Crystal, Symmetry, Functional, Calculated band gap [eV]
Cs2Cu2ThSe4, C2/m, hybrid DFT (HSE06), 1.6
Zn2V3O8, #12, hybrid DFT (HSE06), 2.6
Yb2MnS4, Fd-3m, hybrid DFT (HSE06), 1.7
BeInF3, #62, hybrid DFT (HSE06), 3.0
Cs2InSb, #38, r2SCAN+rVV10, 0.4
MgMnGe2O6, C2/c, hybrid DFT (HSE06), 2.8
Ba2PdZn6Al, #166, DFT (r2SCAN), 0.0
NiPaIrO6, #102, hybrid DFT (HSE06), 1.7